Simulation summary

Ir7In (Fm-3m) by r2SCAN → bulk modulus 327 GPa
PdPtAuZn (I4/mmm) by PBEsol → bulk modulus 196 GPa
Pd3Sb2Sn3 (R-3m) by HSE06 → bulk modulus 80 GPa
orthorhombic Ta₃W₃Ti₂ (Immm) by PBEsol → bulk modulus 212 GPa
orthorhombic MgMn₂SSe₂ (Imm2) by r2SCAN (remark: not the ground state) → bulk modulus 56 GPa
orthorhombic CaPdCu (Imma) by SevenNet-0 (machine-learned potential) → bulk modulus 84 GPa
trigonal Ir₂Ga₂Sn (P3̄m1) by PBEsol → bulk modulus 162 GPa
trigonal TiVCSi (P3̄m1) by PET-OMAD-S (machine-learned potential) → bulk modulus 182 GPa